DFT results

crystal	system	method	remark	A<sub>iso</sub>(¹⁷⁷Hf) [MHz]	b(¹⁷⁷Hf) in A∥ = a + 2b [MHz]
monoclinic HfO<sub>2</sub>	Si incorporated on the Hf sublattice complexed with C incorporated on the O sublattice, charge +3, spin 1/2, on the O site with 3 Hf at a mean 2.08 Å, about C1 symmetry, nucleus: Hf with 6 O at 2.02 to 2.23 Å and 1 C at 2.71 Å, 2.71 Å from the atom with the most spin	r2SCAN on HSE06 geometries	the isotropic part lacks core polarization	-15.8	4.42